First-principles data

an O vacancy with 2 N in place of 2 O beside it near the interface of amorphous Al2O3 on β-Ga2O3(-201), 1.1 Å into the β-Ga2O3 from interface 1 | HSE06 (remark: one site in one model; involves a charge at which two N have bonded as N2 or its anion; the defect moves or rebonds away from this site; includes a wider rearrangement of the stack; a broken-symmetry spin state; this method missed its lab check) | transition level above valence band of β-Ga2O3 (+6/+2) 1.81 eV | transition level above valence band of β-Ga2O3 (+4/+2) 1.83 eV
an O vacancy near the interface of amorphous SiO2 on β-Ga2O3(-201), 3.8 Å into the β-Ga2O3 from interface 2, at a site bonded to 3 Ga | HSE06 (remark: one site in one model; a metastable level; this method missed its lab check) | transition level above valence band of β-Ga2O3 (+2/+1) 3.06 eV | transition level below conduction band of β-Ga2O3 (+2/+1) 1.13 eV | transition level above valence band of amorphous SiO2 (+2/+1) 3.45 eV | transition level below conduction band of amorphous SiO2 (+2/+1) 4.02 eV | transition level above valence band of β-Ga2O3 (+1/0) 2.31 eV | transition level below conduction band of β-Ga2O3 (+1/0) 1.88 eV